We ran r2SCAN meta-GGA on a Sn-for-Ga substitution (site 1 of 3) in orthorhombic Sr2Au3CuGa4 in C222, #21 (1 in 12) and found that its density of states within about 0.4 eV of the Fermi level is 0.404 states/eV per atom. When Sn3TeO4Br2 in Amm2 is calculated with r2SCAN meta-GGA, the mean electron mass is 0.33 m_e.